With r2SCAN, we obtain for Ca<sub>2</sub>Fe<sub>6</sub>P<sub>5</sub> (No. 139) (remark: metallic, and in good metals electrons carry most of the heat) a Pugh's ratio B/G of 1.76, a longitudinal sound velocity v<sub>L</sub> of 4.97 km s⁻¹, a transverse sound velocity of 2.82 km s⁻¹, a mean acoustic wave velocity of 3.14 km s⁻¹, a Debye temperature of 376 K and a minimum lattice thermal conductivity of 0.96 W m-1 K-1.
With r2SCAN+rVV10, we obtain for K<sub>2</sub>MnS<sub>2</sub> (No. 72) a Pugh's ratio B/G of 2.48, a longitudinal sound velocity v<sub>L</sub> of 4.32 km s⁻¹, a transverse sound velocity of 2.21 km s⁻¹, a mean acoustic wave velocity of 2.48 km s⁻¹, a Debye temperature of 249 K and a minimum lattice thermal conductivity of 0.55 W m-1 K-1.
With r2SCAN, we obtain for Ca<sub>6</sub>Ge<sub>2</sub>NO (No. 225) (remark: metallic, and in good metals electrons carry most of the heat) a Pugh's ratio B/G of 1.43, a longitudinal sound velocity v<sub>L</sub> of 6.12 km s⁻¹, a transverse sound velocity of 3.68 km s⁻¹, a mean acoustic wave velocity of 4.07 km s⁻¹, a Debye temperature of 437 K and a minimum lattice thermal conductivity of 0.97 W m-1 K-1.
Calculations on AlBaGe (No. 194) with r2SCAN (remark: metallic, and in good metals electrons carry most of the heat) yield a Pugh's ratio B/G of 1.27, a longitudinal sound velocity v<sub>L</sub> of 4.63 km s⁻¹, a transverse sound velocity of 2.87 km s⁻¹, a mean acoustic wave velocity of 3.16 km s⁻¹, a Debye temperature of 308 K and a minimum lattice thermal conductivity of 0.62 W m-1 K-1.